[r2SCAN+rVV10] clean Si(001)-2×1 whose outermost atomic layer is As, reaction Ga (adatom) + As (top layer) → Ga (top layer) + As (adatom) (incorporation of an adatom), A = 2.36 nm² per surface cell (remark: not checked against measurements): incorporation energy (negative if favourable) = 0.24 eV
[RPBE//r2SCAN+rVV10] clean Si(001)-2×1 whose outermost atomic layer is As, reaction N (adatom) + As (top layer) → N (top layer) + As (adatom) (incorporation of an adatom), A = 2.36 nm² per surface cell (remark: not checked against measurements): incorporation energy (negative if favourable) = -1.05 eV
[RPBE//r2SCAN+rVV10] clean Si(001)-2×1 whose outermost atomic layer is As, reaction Te (adatom) + As (top layer) → Te (top layer) + As (adatom) (incorporation of an adatom), A = 2.36 nm² per surface cell (remark: not checked against measurements): incorporation energy (negative if favourable) = 0.87 eV
[RPBE//r2SCAN+rVV10] clean Si(001)-2×1, with its top layer of Sb, reaction N (adatom) + Sb (top layer) → N (top layer) + Sb (adatom) (incorporation of an adatom), 2.36 nm² cell (remark: not checked against measurements; includes a rearrangement of the surface): incorporation energy (negative if favourable) = -2.17 eV
[ωB97M-V//r2SCAN+rVV10] clean InP(110) surface, reaction Zn (adatom) + In (top layer) → Zn (top layer) + In (adatom) (incorporation of an adatom), A = 1.47 nm² per surface cell (remark: not checked against measurements): incorporation energy (negative if favourable) = -0.56 eV